Simulation summary

formula, symmetry, functional, ΔHf [eV per atom]
Al2NP, Pmn21, r2SCAN, -0.9
AsNbSb2Ta2, Amm2, r²SCAN+D3(BJ), -0.3